Calculated properties

Task: estimate the HSE06 hybrid DFT result for Cu4MnS4 [I-42m].
Answer: theoretical bandgap energy 0.00 eV

Q: What does HSE06 hybrid DFT give for HfNb2O7 [Pa-3]?
A: The theoretical bandgap energy is 5.39 eV.

Q: What does HSE06 hybrid DFT give for CsBrO4 [I41/amd, tetragonal]?
A: The theoretical bandgap energy is 5.61 eV.

Q: What does r2SCAN meta-GGA give for Na2ZrTeO6 [P21/c, monoclinic]?
A: The theoretical bandgap energy is 3.54 eV.

Q: What does DD-r2SCANH with spin-orbit coupling give for CdGaSbS [Pmn21, orthorhombic]?
A: The theoretical bandgap energy is 1.06 eV.

Task: estimate the HSE06 hybrid DFT result for DySiO [R-3m] (remark: 4f levels left out).
Answer: theoretical bandgap energy 1.16 eV

Q: What does r2SCAN meta-GGA give for Sc4Mg3Fe [Im-3m, cubic]?
A: The theoretical bandgap energy is 0.00 eV.

Q: What does PBE0 give for Y2O2(O2) [C2/m, monoclinic]?
A: The theoretical bandgap energy is 6.42 eV.

Q: What does HSE06 hybrid DFT give for K2MnTe2 [Ibam, orthorhombic]?
A: The theoretical bandgap energy is 3.20 eV.

Q: What does an optimally tuned hybrid with spin-orbit coupling give for LaCO [C2/m, monoclinic]?
A: The theoretical bandgap energy is 5.23 eV.

Task: estimate the HSE06 hybrid DFT result for NaSr3RuO6 [R-3c, rhombohedral].
Answer: theoretical bandgap energy 2.93 eV

Task: estimate the HSE06 hybrid DFT result for Sr12Al14O33 [P1].
Answer: theoretical bandgap energy 4.08 eV

Task: estimate the r2SCAN+U result for Ni-diopside (CaNiSi2O6).
Answer: theoretical bandgap energy 4.71 eV

Q: What does HSE06 with spin-orbit coupling give for Ga2SnTe [I-42d]?
A: The theoretical bandgap energy is 0.40 eV.

Task: estimate the GW (G0W0@r2SCAN) result for alpha-AlF3 (start: r²SCAN).
Answer: theoretical bandgap energy 13.74 eV
Measurements on it find a band gap of 11.0 eV (approximate value).

Q: What does r2SCAN meta-GGA give for Li3DyP2 [P-3m1] (remark: 4f levels left out)?
A: The theoretical bandgap energy is 0.51 eV.